| Crystal | Space group | System | Functional | Remark | Result |
|---|---|---|---|---|---|
| Ba8Hf3Sb4O24 | Cmmm | - | r2SCAN | - | bulk modulus 137 GPa |
| Zr12As13 (zirconium arsenide) | P2/m, no. 10 | - | r2SCAN | - | energy of formation -1.25 eV per atom |
| Ca3ReN3 (calcium rhenium nitride) | P63/m, no. 176 | - | r2SCAN | - | bulk modulus 73 GPa |
| Ca2TeSe | R-3m, no. 166 | (10-14) slab | r²SCAN+rVV10 | - | ionization potential 4.71 eV |
| RbTh2Sb3 (rubidium thorium antimonide) | P-3m1, no. 164 | - | r²SCAN+rVV10 | - | calculated band gap 0.59 eV |
| Ti3In2Sn intermetallic | P4/mmm, no. 123 | - | r2SCAN | - | energy of formation -0.25 eV per atom |
| Zn4NiS5 (zinc nickel sulfide) | I-4, no. 82 | (2 1 0) slab | PET-MAD, on structures that it relaxed and DFT didn't | on (210), next to Ni | barrier to splitting gaseous H2 by a learned potential, which relaxed the structures 0.76 eV; transition-state energy for splitting H2 by a learned potential, which relaxed the structures 0.76 eV; energy of H2's fragments side by side by a learned potential, which relaxed the structures 0.68 eV |
| In14WN16 (indium tungsten nitride) | Pmn21, no. 31 | (0 1 0) slab | r2SCAN | - | surface energy 1.26 J/m² |
| PdTi39N40 (palladium titanium nitride) | I4, no. 79 | Vac(N)× defect, N-rich conditions | r2SCAN | - | defect formation energy 0.47 eV |
| Mg6GeO8 | Cmmm, no. 65 | - | HSE06 | - | volume 9.8 Å³ per atom |
| Ni(NO3)2 | P21/c | (011) surface | r²SCAN+U | - | surface energy 0.36 J/m² |
| epsilon1-Cu3Ge | - | - | r2SCAN | - | energy of formation 0.01 eV per atom |
| Bi8As16O35 | P1, no. 1 | - | G0W0 from r²SCAN (with r²SCAN's spin-orbit coupling added) | - | calculated least direct gap by G0W0 with spin-orbit coupling 3.17 eV; calculated excess of the least direct gap over the band gap by G0W0 with spin-orbit coupling 0.02 eV |
| La2AlIrO6 (lanthanum aluminum iridium oxide) | P21/c, no. 14 | (1 1 1) slab | r2SCAN | may be polar | surface energy 1.71 J/m² |
| Ru4TiBa6CsO18 | P-3m1, no. 164 | - | PBEsol | the magnetic order is undecided | net moment 0.00 μB per atom |
| La5Si4 (lanthanum silicide) | P41212, no. 92 | - | PBEsol | - | net moment 0.00 μB per atom |
| Li2CaSiO4 | I-42m | (001) surface, another cut | r2SCAN | may be polar | surface energy 2.23 J/m² |
| CaBaSiO4 | Pnma, no. 62 | - | HSE06 | - | calculated least direct gap 6.46 eV |
| Al12O17 | P63/mmc | - | r2SCAN | - | calculated band gap 3.69 eV |
| Sc4V6C9 | C2/m | - | r2SCAN | - | net moment 0.00 μB per atom |
| Bi2Se (bismuth selenide) | P-3m1, no. 164 | (0001) slab | r²SCAN+rVV10 | - | work function 5.28 eV |
| Sr23BeZr4O32 (strontium beryllium zirconium oxide) | Cm, no. 8 | (1 1 0) slab | r2SCAN | - | surface energy 0.67 J/m² |
| BeSiN2 | P212121, no. 19 | - | r2SCAN | - | shear modulus 161 GPa; Young's modulus 390 GPa |
| Ba2BiV3O11 (barium bismuth vanadium oxide) | P21/c, no. 14 | - | r2SCAN | - | net moment 0.00 μB per atom |